Calculated properties

According to r²SCAN+rVV10, the band of the antisymmetric C-H stretch of CH3 bonded to N (the lower in wavenumber of 2 such; 7 modes per cell) at the reacting site after the step O-H* + Hf(NMe2)4 → O-Hf(NMe2)3* + HNMe2 on 4H-SiC(0001) with one Si–OH bond at every outermost Si atom (1.0 nm² surface cell) (remark: an idealized termination; the product may have lower forms) has a harmonic vibrational frequency of the band's lowest mode of 2935 cm-1 and a ν̃_harm of the band's highest-wavenumber component of 3025 cm-1. At the transition-state theory on HSE06-D3(BJ)//r²SCAN+rVV10 level, the reaction O-H* + AlCl3 → O-AlCl2* + HCl (first ligand exchange) on monoclinic HfO₂(-111) hydroxylated to 2.3 terminal OH/nm² and 2.3 bridging OH/nm², with 2.3 H₂O/nm² (cell area 1.31 nm²) (remark: r2SCAN+rVV10 missed its lab check on barriers; other bonds change too; the products lie above the transition state) shows a base-10 log of the elementary-step rate constant, in s⁻¹, from the adsorbed initial state at 100 °C of 3.7, a base-10 log of the elementary-step rate constant, in s⁻¹, from the adsorbed initial state at 200 °C of 5.6, a base-10 log of the elementary-step rate constant, in s⁻¹, from the adsorbed initial state at 300 °C of 6.9 and a base-10 log of the elementary-step rate constant, in s⁻¹, from the adsorbed initial state at 400 °C of 7.8. At the r²SCAN+rVV10//rev-vdW-DF2 level, the surface reaction SiH₂Cl₂_ad → SiH₂Cl_ad + Cl_ad on Si-terminated Mo₃Si(110) in the presence of 17.7 coadsorbed Mo per nm² (supercell area of 1.35 nm²) (remark: the same calculation in rev-vdW-DF2 missed its lab check on clean surfaces' barriers; a reactant or product has no intact minimum; it binds differently on the clean surface; further bonds break past the saddle) shows a transition-state energy relative to that on the clean surface, both referenced to the gas phase of 0.00 eV. At the HSE06 level, Be on C's site next to O on C's site in C in Fd-3m (charge -1, spin 1/2, about Cs symmetry, nucleus: C with 4 C at 1.54 to 1.55 Å, 2.52 Å from the atom with the most spin, mean of 2 alike) shows a ¹³C hyperfine tensor eigenvalue with the smallest absolute value of 10.1 MHz, an intermediate-magnitude principal value of the ¹³C hyperfine tensor of 10.7 MHz, a largest-magnitude principal component of the carbon-13 HFC tensor of 14.6 MHz and a core-polarization correction to the ¹³C Fermi-contact hyperfine coupling of -0.94 MHz. At the transition-state theory on r²SCAN+rVV10 with PBEsol's prefactor level, a single Ta adatom on the W(211) surface (remark: this method missed its lab check on barriers; the program warned about an electronic state; the slab's magnetism may be an artefact) shows a k_hop,2 per path, second-easiest direction (T = 25 °C) of 4.1e-43 s⁻¹, a k_hop,2 per path, second-easiest direction (T = 100 °C) of 4.2e-32 s⁻¹, a k_hop,2 per path, second-easiest direction (T = 250 °C) of 1.5e-19 s⁻¹ and a k_hop,2 per path, second-easiest direction (T = 400 °C) of 1.4e-12 s⁻¹. According to r²SCAN-D4/SMD//B3LYP-D4, aqueous HCl-assisted H₂O₂ oxidation of the Ge-H bond of Ge(SiH₃)₃-H, a cluster model for SiGe (concerted oxidation pathway, 3 extra explicit waters, 1 mol L⁻¹ pre-associated etchant) (remark: this method missed its lab check) has a reactant-complex free energy at 25 °C, referenced to the free reactants of 31.7 kJ mol⁻¹, a GTS − G_reactants (separated reactants) for forming Ge-O and H-O, breaking Ge-H and O-O and transferring H, at 25 °C of 75.3 kJ mol⁻¹ and a Gibbs free energy of the product complex relative to the separated reactants at 25 °C of -349.0 kJ mol⁻¹. According to HISS + transition-state theory with a kT/h prefactor, a regular Si-N bond near the interface of nitrided SiO₂ on the Si(001) surface (0.0 Å into the amorphous SiO2 from interface 2, total charge 0, reaction: Si-N + H2 → Si-H + H-N) (remark: one path at one site in one model; not checked against measurements) has a common logarithm of the forward rate coefficient in s⁻¹, with zero-point correction, at 125 °C of -10.7, a common logarithm of the forward rate coefficient in s⁻¹, with zero-point correction, at 400 °C of -0.8, a log10 of the backward rate constant in s⁻¹, including ZPE correction, at 125 °C of -3.7 and a log10 of the backward rate constant in s⁻¹, including ZPE correction, at 400 °C of 3.3. According to CCSD(T)//ωB97X-D3(BJ), the gas-phase electron-impact dissociative ionization e + WCl₅(OH) → WCl₄(OH)⁺ + Cl + 2e (remark: not checked against measurements; some of this molecule's thresholds have a large triples correction) has a minimum energy thermochemically required for the reaction at 0 K of 10.44 eV. According to DD-PBE0 on HSE06 geometries, a Pd_Zn center in zincite (ZnO) (charge +1, spin 3/2, about C3v symmetry, nucleus: Zn with 4 O at 1.95 to 2.01 Å, 3.3 Å from the atom with the most spin, mean of 6 alike) has a ⁶⁷Zn quadrupolar coupling constant CQ of 10.3 MHz and a Voronoi atomic spin population ρ of 0.005 electrons. At the r²SCAN level, an In atom (bonded to 5 O; 3.22 Å from the defect) at interstitial H (charge +1; as a hydroxyl; nearest metals Zn at 2.3 Å, In at 2.6 Å, In at 2.7 Å, In at 2.7 Å and In at 2.8 Å) in amorphous In-Zn oxide (In:Zn = 2:1) (remark: not checked against measurements; a learned potential made the glass; the structure isn't a minimum in HSE06; without the cell's charged background, about 0.2 eV higher per unit of positive charge; with the core hole its sign may differ) shows an In 1s XPS binding energy shift (initial-state approximation) referenced to the mean of all In sites in the defect-free film of 0.34 eV and an initial-state In 1s core-level binding energy shift relative to the same atom in the defect-free structure of 0.11 eV. According to HSE06 on r²SCAN+rVV10 geometries, ZrO₂ with the tetragonal P42/nmc structure (polar-phase (011) in-plane lattice, ε∥ = +3%, this phase in its lowest-energy epitaxial orientation) (remark: not checked against measurements; the tetragonal cell is distorted, and is tetragonal only on average) has a calculated band-gap energy of 5.44 eV. At the r²SCAN+rVV10 level, the band of the antisymmetric N-H stretch of NH2 bonded to Ge (one mode per cell) at the reacting site after the step NH3(g) → NH2* + H* (at neighbouring atoms of two dimers in one row (bare Ge and bare Ge)) on clean, 2×1-reconstructed (001) face of silicon (2.4 nm² surface cell) (remark: the product may have lower forms) shows a vibrational frequency in the harmonic approximation of 3549 cm-1, an anharmonic wavenumber ν̃_anh (Morse approximation) of 3389 cm-1 and an ω_harm (D in place of H) of 2615 cm-1. At the DD-r²SCAN level, Al on Si's site next to F on O's site in HfSiO4 in I41/amd (in its lowest form at each charge) (remark: the supercell may bias an open shell's anisotropy; not checked against measurements) shows a dE_f/dε_∥ ((001) biaxial strain, tension positive, charge state +1, EF = E_VBM) of -54 meV/%, a rate of change of the formation energy with uniaxial-stress tensile strain along [100], q = +1, Fermi energy at the valence band edge, lowest value over orientations of -34 meV/% and an upper limit over orientations of the formation energy vs. tensile strain slope, uniaxial stress along [100], charge +1, Fermi energy at the valence band edge of -17 meV/%. According to LDA, zinc blende GaN with Li on 12.5% of the cation sites and Hf on 25% of the cation sites (stress-free, one quasi-random Ga30Hf12Li6N48 cell) (remark: not checked against measurements) has an energy above the wurtzite phase of 97.6 meV per formula unit. At the r²SCAN+rVV10 on r²SCAN geometries level, the recoil ejection of Cl from the surface of initially clean Mo(110) with 4.8 Cl atoms added per nm² (Cl bonded to 3 Mo atoms of the slab and 0.01 Å lower than the highest atom, initial velocity along the outward normal, 0.84 nm² supercell, T = 0 K) (remark: the same calculation in r2SCAN missed its lab check on differences between elements' cohesive energies) shows a neutral Cl removal energy at frozen geometry of 4.68 eV. At the LAK on r²SCAN geometries level, SiGe (F-43m) with Zn on 6.25% of the Si sites (1.5×10²¹ cm⁻³) (ordered alloy, periodic array of neutral dopants, at the undoped r2SCAN lattice, no spin-orbit coupling) (remark: the same calculation in HSE06 missed its lab check) shows a m_opt (pristine host, rigid-band model, equal hole density) of 0.405 m₀ and a ħω_p (unscreened, undoped host in the RBA, equal hole density) of 3.16 eV. At the HSE06 level, the C_O–Hf_Al pair in corundum (Al₂O₃) (charge 0, spin 1/2, about C1 symmetry, nucleus: C with 3 Al at 1.91 to 2.01 Å and 1 Hf at 2.05 Å, part of the defect and with the most spin) shows a ¹³C hyperfine tensor eigenvalue with the smallest absolute value of -13.2 MHz, an intermediate-magnitude principal value of the ¹³C hyperfine tensor of -14.2 MHz, a largest-magnitude principal component of the carbon-13 HFC tensor of 181 MHz and a core-polarization correction to the ¹³C Fermi-contact hyperfine coupling of -73.2 MHz. According to HISS, O interstitial near the amorphous HfO₂/amorphous In₂O₃ interface (site 5.0 Å deep on the a-In₂O₃ side of interface 2, coordination 2 In + 1 O for q = +2, 3 In for q = -2, EF at the a-In₂O₃ VBM, chemical potential from molecular O₂) (remark: one site in one model; the defect moves or rebonds away from this site; its depth differs with its charge; not checked against measurements) has an E^f (q = +1) of -0.92 eV. At the r²SCAN+rVV10 on r²SCAN geometries level, (100) cleavage through a layer of substitutional Si on Ti sites in TiN in Fm-3m (2.79 Si/nm² (1 per 4 in-plane primitive cells), charge-neutral cell, cleaved between planes 2.12 Å apart, Ti and N in the outermost layer of both faces) (remark: not checked against measurements) shows a change in rigid work of separation per Si atom relative to the pure crystal of -0.05 eV, a critical stress σc for rigid cleavage, estimated at the r²SCAN peak-stress opening of 35.0 GPa and a relative shift of the maximum traction from the pure-crystal value, estimated at the opening of maximum traction in r2SCAN of 3.1 %. According to r²SCAN ΔSCF, a Ga atom (neighbours O at 1.84, 1.88, 1.98 and 2.04 Å; H at 1.77 Å; nearest metal In at 3.30 Å; 1.77 Å from the defect) at an O vacancy holding one H (charge +1; as H on metal; the missing O was bonded to 1 In and 2 Ga; nearest metals Ga at 1.8 Å, Ga at 2.0 Å, In at 2.6 Å, In at 3.3 Å and In at 3.3 Å) in amorphous In-Ga oxide (In:Ga = 2:1) (remark: not checked against measurements; a learned potential made the glass; without the cell's charged background, about 0.2 eV higher per unit of positive charge) has a core-electron binding energy shift ΔCEBE of Ga 2p from the Ga mean in the defect-free film of 0.32 eV. At the transition-state theory with Eckart tunneling on ωB97M-V//ωB97X-D3(BJ) level, the gas-phase oxidative addition Pt(CH3)2(CO)2 + H2O → PtH(CH3)2(OH)(CO)2 (remark: this method missed its lab check on rates; may be far slower at low pressure) shows a common logarithm of the limiting high-pressure reaction probability per collision at 100 °C of -44.8, a common logarithm of the limiting high-pressure reaction probability per collision at 200 °C of -36.4, a common logarithm of the limiting high-pressure reaction probability per collision at 300 °C of -30.8 and a common logarithm of the limiting high-pressure reaction probability per collision at 400 °C of -26.8. At the RPBE ΔSCF on r²SCAN+rVV10 geometries level, a C atom (bonded to 2 H and O, and to Si of the surface) of intact adsorbed HCHO on bare NiSi(010), in the setting Pnma, whose b is the shortest axis (coverage 0.89 per nm²) (remark: not checked against measurements; the thin slab distorts; the surface is metastable, as it has a lower form) shows a ΔBE(C 1s) vs. C bonded to 2 H and O in HCHO(g) (adsorbate-free surface work function added) of -4.88 eV. According to r²SCAN, migration of the S interstitial in MoSi₂ in I4/mmm (at the highest saddle for in-plane diffusion in (001), S coordinated by 2 Si and 3 Mo, host Si displaced off lattice sites) has a lower vibrational energy ħω of S perpendicular to the migration path (host atoms fixed) of 52 meV and a higher vibrational energy ħω of S perpendicular to the migration path (host atoms fixed) of 75 meV. According to HSE06, N on O's site next to a vacancy of O in MgO in Fm-3m (charge 0, spin 1/2, about C2v symmetry, nucleus: O with 6 Mg at 2.06 to 2.14 Å, 3.68 Å from the atom with the most spin, mean of 4 alike) has an isotropic part of the ¹⁷O hyperfine tensor of -8.02 MHz, an electron–nuclear dipolar coupling constant T for ¹⁷O (A∥ = A_iso + 2T) of -2.00 MHz, a CQ(¹⁷O) of 0.71 MHz, a ηQ of 0.73, a Voronoi atomic spin population ρ of 0.012 electrons and a site-projected net spin of s character (PAW sphere) of 0.001 electrons.